Computed values

According to DFT-r2SCAN, Sc₂NiZn (Fm3̄m, No. 225) has an energy of formation of -0.41 eV per atom.